{"formula": "AlN", "case": "complex of Li substituting for Al and Mg substituting for Al, charge 0, spin 3/2, about Cs symmetry, nucleus: Li with 4 N at 1.97 to 2.12 Å, part of the defect, 1.97 Å from the atom with the most spin", "xc": "DD-PBE0 on HSE06 geometries", "⁷Li Fermi contact coupling A_iso [MHz]": 1.12, "anisotropic ⁷Li hyperfine constant b (A∥ = a + 2b) [MHz]": -1.49, "⁷Li quadrupolar coupling constant C_Q [MHz]": 0.17, "atomic spin population (Voronoi partitioning) [electrons]": 0.112}
{"formula": "monoclinic HfO2", "sg": "P21/c", "case": "complex of Lu substituting for Hf and an interstitial Li atom, charge +1, spin 1/2, about C1 symmetry, nucleus: Li with 5 O at 1.80 to 2.31 Å, 2 Hf at 2.48 to 2.75 Å and 1 Lu at 2.60 Å, part of the defect, 3.43 Å from the atom with the most spin", "xc": "r²SCAN on HSE06 geometries", "⁷Li Fermi contact coupling A_iso [MHz]": -0.61, "anisotropic ⁷Li hyperfine constant b (A∥ = a + 2b) [MHz]": 0.50, "⁷Li quadrupolar coupling constant C_Q [MHz]": 0.28, "atomic spin population (Voronoi partitioning) [electrons]": 0.000}